ZnInGaO4 in R3m, Sr on In's site, ordered model, charge -1, no free-carrier scattering, 1e20 defects/cm³, averaged over directions; r2SCAN + T-matrix and Boltzmann transport (remark: this method missed its lab check on dopants that give free carriers; the defect's scattering is probably a little low; the real, disordered material conducts heat much less well); phonon thermal conductivity at 200 K: 37.9 W/(m·K); phonon thermal conductivity at 400 K: 16.0 W/(m·K); phonon thermal conductivity at 600 K: 10.1 W/(m·K)